Cd2Al2O5 [R3m] was studied in DFT-r2SCAN, where its STH level depth equals 0.89 eV and its hole self-trapping energy equals 0.31 eV.
Within DFT-r2SCAN, monoclinic yttrium disulfide (YS₂) [C2/m] is found to have a STH level depth of 0.68 eV and a hole self-trapping energy of 0.005 eV.
Within DFT-r2SCAN, Mg7Al22O40 [Cm] is found to have a STH level depth of 2.39 eV and a hole self-trapping energy of 1.06 eV.
Within r2SCAN+rVV10, monoclinic C₃AsN₃F₈ [C2/c] is found to have a STH level depth of 1.84 eV and a hole self-trapping energy of 0.811 eV.
huntite-type SmAl₃(BO₃)₄ was studied in DFT-r2SCAN, where its STH level depth equals 2.47 eV and its hole self-trapping energy equals 0.999 eV.
Within DFT-r2SCAN, tetragonal Zn₂GeS₄ [I4̄2m] is found to have a STH level depth of 0.64 eV and a hole self-trapping energy of 0.07 eV.
perovskite LuGaO₃ was studied in DFT-r2SCAN, where its STH level depth equals 1.87 eV and its hole self-trapping energy equals 0.649 eV.
Within DFT-r2SCAN, monoclinic Ba₂HoCl₇ [P2₁/c] is found to have a STH level depth of 2.81 eV and a hole self-trapping energy of 1.059 eV.